DFT results

At the r²SCAN level, HfW2Fe9 in R-3m shows a length of lattice vector a of 4.811 Å and a c-axis length of 23.56 Å.
According to r²SCAN, FePt5Zn4 in P4/mmm has a length of lattice vector a of 2.831 Å, a c-axis length of 17.61 Å, a D_calc of 15.21 g/cm^3, an average distance from each atom to its closest neighbor of 2.663 Å and a minimum interatomic distance of 2.658 Å.
According to r²SCAN, Pb substituting for Si (site 5 of 5) in Sn3Si5C6Ge2 in P1 (1 in 10) (remark: doubtful: the cells may differ in a second way, such as a distortion that only some of them made, so their differences needn't come from the stated change) has a length of lattice vector a of 3.372 Å, a b of 6.448 Å, a c-axis length of 11.89 Å, a mean dopant–neighbour distance over the 4 closest atoms of 2.452 Å and a relative change in volume per atom of 5.133 %.
According to r²SCAN, In3PSb2 in Cm has a length of lattice vector a of 7.750 Å, a b of 13.45 Å, a c-axis length of 7.769 Å, a D_calc of 5.380 g/cm^3, an average distance from each atom to its closest neighbor of 2.673 Å and a cell angle beta (conventional cell) of 109.3 degrees.
According to r²SCAN, CaFe2Ni3 in P6/mmm has a length of lattice vector a of 5.073 Å and a c-axis length of 3.818 Å.
According to r²SCAN, Nb2Au in P4/nmm has a length of lattice vector a of 3.373 Å, a c-axis length of 9.392 Å, a D_calc of 11.89 g/cm^3, an average distance from each atom to its closest neighbor of 2.834 Å and an average distance from Nb to its 14 nearest neighbors of 3.048 Å.
At the r²SCAN level, Y6N5F in C2/m shows a length of lattice vector a of 6.007 Å, a b of 10.39 Å, a c-axis length of 5.996 Å, a D_calc of 5.860 g/cm^3, an average distance from each atom to its closest neighbor of 2.369 Å and a cell angle beta (conventional cell) of 109.6 degrees.
At the GGA-PBEsol level, W substituting for Co in B2 CoFe in Pm-3m (1 in 16) shows a length of lattice vector a of 2.812 Å, a mean dopant–neighbour distance over the 8 closest atoms of 2.478 Å and a relative change in volume per atom of 1.160 %.
At the r²SCAN level, Mo replacing Ti (site 2 of 2) in Ba2LaTi3O9 in P2/m (1 out of 6) shows a length of lattice vector a of 5.638 Å, a b of 3.982 Å, a c-axis length of 8.924 Å, a mean dopant–neighbour distance over the 6 closest atoms of 2.056 Å and a relative change in volume per atom of 1.063 %.
According to r²SCAN, LiMnSb in P4/nmm has a length of lattice vector a of 4.523 Å and a c-axis length of 6.613 Å.
At the r²SCAN level, Nb replacing Si in Hf3Si2 in P4/mbm (1 out of 12) shows a length of lattice vector a of 7.082 Å, a c-axis length of 3.635 Å, a mean dopant–neighbour distance over the 9 closest atoms of 2.813 Å and a relative change in volume per atom of 1.635 %.
At the r²SCAN level, La substituting for Y in MgYCu2 in Fm-3m (1 in 8) shows a length of lattice vector a of 6.647 Å, a mean dopant–neighbour distance over the 8 closest atoms of 2.956 Å and a relative change in volume per atom of 1.438 %.